[r2SCAN] RhAl (Pm-3m, no. 221), interstitial bromine, most stable site, Br next to 2 Al and 4 Rh: Bader charge of Br = -0.82 e, Bader volume of Br = 16.4 Å³
[r2SCAN] zinc blende CdTe (F-43m, no. 216), bromine dopant on a tellurium site complexed with a cadmium vacancy, charge -1, atom: Br with 3 Cd at 2.84 Å, part of the defect: Bader charge of Br (ground state) = -0.59 e
[r²SCAN on r²SCAN+rVV10 geometries] (2×1)-reconstructed Si(100) surface with one Si–OH and one Si–H per dimer, all Si–OH on the same side of the row, Br atom (bonded to Si of the surface; one of 2 alike) of reacted Br2 (split into 2 × Br (on Si)), coverage 0.85 per nm² (remark: the surface is metastable, as it has a lower form; other products may be lower): Bader charge of Br (ground state) = -0.69 e, Bader charge of Br (with the core hole, counting its charge) = 0.01 e, adsorbate's gain of Bader electrons with the core hole (which overstates the charge transfer) = 0.28
[r²SCAN on r²SCAN+rVV10 geometries] clean (010) face of orthorhombic NiSi (Pnma, shortest axis b), Br atom (in Br3Ti; bonded to Ti, and to Ni of the surface; one of 2 alike) of reacted TiBr4 (split into Br3Ti (on Ni and Si) and Br (on Si)), coverage 0.89 per nm² (remark: the thin slab distorts; the surface is metastable, as it has a lower form; other products may be lower): Bader charge of Br (ground state) = -0.54 e, Bader charge of Br (with the core hole, counting its charge) = 0.00 e, adsorbate's gain of Bader electrons with the core hole (which overstates the charge transfer) = 0.67, range of the initial-state Br 3d5/2 shifts over the like atoms (highest less lowest) = 0.27 eV
[r²SCAN on r²SCAN+rVV10 geometries] OH-terminated amorphous SiO2 (4.1 OH nm⁻²), Br atom (in Br2Ti; bonded to Ti; one of 2 alike) of the adsorbed product of the step O-H* + O-TiBr3* → (O)2TiBr2* + HBr (earlier: TiBr4 binds at O-H and loses Br as HBr), coverage 0.69 per nm² (remark: one small patch, and a learned potential made the glass; the surface is metastable, as it has a lower form; the product may have lower forms): Bader charge of Br (ground state) = -0.51 e, Bader charge of Br (with the core hole, counting its charge) = 0.16 e, adsorbate's gain of Bader electrons with the core hole (which overstates the charge transfer) = 0.22
[r2SCAN] TiAlN2 (I41/amd), Br migration by the interstitial mechanism, at rest Br takes a site of N and pushes that atom out, at the highest saddle for diffusion in three dimensions, Br next to 4 N and 2 Al and 2 Ti, host Al displaced off the lattice sites: Bader charge of Br = -0.50 e, Bader volume of Br = 15.0 Å³
[r²SCAN on r²SCAN+rVV10 geometries] ZnO(0001) (wurtzite, hydroxylated, 5.6 bridging OH/nm²), Br atom (in Br3Sn; bonded to Sn) of the adsorbed product of the step O-H* + SnBr4 → O-SnBr3* + HBr, coverage 0.92 per nm² (remark: the slab has an unscreened polarization field; the product may have lower forms): Bader charge of Br (ground state) = -0.46 e
[r²SCAN on r²SCAN+rVV10 geometries] clean (100)-oriented TiN surface, Br atom (bonded to Ti of the surface; one of 2 alike) of reacted Br2 (split into 2 × Br (on Ti)), coverage 0.86 per nm² (remark: other products may be lower): Bader charge of Br (ground state) = -0.66 e, Bader charge of Br (with the core hole, counting its charge) = 0.01 e, adsorbate's gain of Bader electrons with the core hole (which overstates the charge transfer) = 0.38